Relaxed structures from a DFT study of F on S's site next to O on S's site in MoS2 (P63/mmc); 2H polytype, at the measured lattice

They can include metastable forms, forms that only their symmetry keeps from distorting, and reference structures, such as a clean host or a free molecule. Many lattices were held, and may come from another functional. Learned potentials proposed many of the starting structures, and made any amorphous part.

A supercell with the defect (1 F, 40 Mo, 1 O and 78 S atoms, charge -1), relaxed in r2SCAN:
120
Lattice="12.676 0 0 1.5845 -2.7444 -12.324 1.5845 13.7222 0" pbc="T T T"
F 3.511 -2.028 -10.775
S 6.346 -1.823 -10.822
S 9.524 -1.823 -10.785
S 12.748 -1.779 -10.752
S 14.257 0.831 -10.757
S 4.72 0.876 -10.822
S 7.926 0.909 -10.8
S 11.098 0.913 -10.765
S 3.158 3.644 -10.793
S 6.329 3.647 -10.803
S 9.505 3.658 -10.789
S 12.682 3.651 -10.786
S 4.754 6.406 -10.814
S 7.919 6.401 -10.798
S 11.09 6.409 -10.796
S 14.264 6.418 -10.802
S 6.335 9.144 -10.826
S 3.184 9.2 -10.823
S 9.509 9.154 -10.798
S 12.686 9.171 -10.788
Mo 4.697 -0.988 -9.327
Mo 6.319 1.8 -9.264
Mo 4.746 4.575 -9.254
Mo 6.331 7.332 -9.256
Mo 3.186 7.35 -9.27
Mo 4.788 10.149 -9.327
Mo 7.906 10.072 -9.258
Mo 7.91 -0.919 -9.245
Mo 11.091 -0.91 -9.209
Mo 3.153 1.805 -9.239
Mo 9.498 1.831 -9.231
Mo 12.676 1.832 -9.212
Mo 7.91 4.571 -9.243
Mo 11.092 4.58 -9.238
Mo 14.264 4.587 -9.239
Mo 9.5 7.324 -9.243
Mo 12.678 7.332 -9.246
Mo 11.089 10.071 -9.234
Mo 14.277 10.093 -9.236
Mo 1.579 -0.906 -9.115
O 3.135 -1.809 -8.258
S 4.733 0.818 -7.733
S 7.897 0.91 -7.693
S 11.08 0.925 -7.664
S 6.317 3.635 -7.701
S 3.172 3.654 -7.696
S 9.498 3.668 -7.685
S 12.68 3.679 -7.678
S 4.748 6.418 -7.707
S 7.906 6.412 -7.693
S 11.092 6.416 -7.691
S 14.282 6.437 -7.699
S 3.246 9.213 -7.733
S 6.289 9.203 -7.714
S 9.487 9.158 -7.692
S 12.688 9.158 -7.69
S 7.846 11.906 -7.711
S 11.069 11.894 -7.673
S 1.596 0.935 -7.631
S 14.256 11.876 -7.629
S 1.588 -0.918 -4.639
S 4.748 -0.918 -4.638
S 7.922 -0.914 -4.636
S 11.091 -0.913 -4.634
S 3.171 1.826 -4.639
S 6.337 1.828 -4.636
S 9.508 1.829 -4.634
S 12.674 1.829 -4.634
S 1.583 4.572 -4.635
S 4.753 4.572 -4.637
S 7.922 4.572 -4.636
S 11.092 4.572 -4.633
S 3.168 7.318 -4.637
S 6.337 7.319 -4.638
S 9.507 7.317 -4.636
S 12.676 7.316 -4.636
S 4.752 10.068 -4.638
S 7.921 10.063 -4.639
S 11.092 10.064 -4.636
S 14.262 10.062 -4.636
Mo 1.585 0.912 -3.085
Mo 4.752 0.912 -3.081
Mo 7.923 0.915 -3.08
Mo 11.092 0.915 -3.077
Mo 3.168 3.655 -3.082
Mo 6.337 3.658 -3.081
Mo 9.506 3.658 -3.078
Mo 12.676 3.657 -3.078
Mo 1.584 6.402 -3.08
Mo 4.753 6.402 -3.083
Mo 7.922 6.403 -3.082
Mo 11.092 6.402 -3.079
Mo 3.169 9.147 -3.082
Mo 6.338 9.149 -3.084
Mo 9.506 9.149 -3.082
Mo 12.676 9.147 -3.082
Mo 4.752 11.893 -3.077
Mo 7.921 11.891 -3.083
Mo 11.091 11.893 -3.08
Mo 14.262 11.894 -3.082
S 3.166 1.826 -1.526
S 6.337 1.829 -1.526
S 9.508 1.829 -1.521
S 12.681 1.827 -1.52
S 1.584 4.572 -1.524
S 4.752 4.572 -1.527
S 7.921 4.575 -1.525
S 11.092 4.573 -1.522
S 3.17 7.317 -1.527
S 6.337 7.319 -1.528
S 9.505 7.319 -1.527
S 12.677 7.319 -1.525
S 1.585 10.064 -1.527
S 4.753 10.062 -1.526
S 7.922 10.063 -1.527
S 11.091 10.063 -1.527
S 3.168 12.812 -1.523
S 6.338 12.807 -1.525
S 9.506 12.807 -1.525
S 12.677 12.808 -1.524
